{"compound": "Ag1 As3 La2 Rh4", "space_group": "P4̄m2", "method": "r2SCAN+SOC", "electronic density of states near the Fermi level (within about 0.4 eV) [states/eV per atom]": 0.517}
{"compound": "Ac2 Mg1 O4", "space_group": "I4/mmm", "method": "MACE-MPA-0 (machine-learned potential)", "c44 [GPa]": 69.31, "Hill-averaged Poisson ratio": 0.254, "longitudinal sound velocity vl (polycrystalline) [km s⁻¹]": 5.058, "polycrystalline transverse sound velocity [km s⁻¹]": 2.903, "Debye temperature from elastic constants [K]": 390.2}
{"compound": "Co1 Ru1 Si2 Y2", "space_group": "P4̄m2", "system": "neutral Si_Co defect, periodic cell with 24 atoms", "method": "DFT (PBEsol)", "electronic density of states near the Fermi level (within about 0.4 eV) [states/eV per atom]": 0.668}
{"compound": "RuSbAs", "space_group": "P21/c", "system": "(010) surface, 16.1 Å film", "method": "HSE06 hybrid DFT", "calculated Eg (direct) [eV]": 0.640}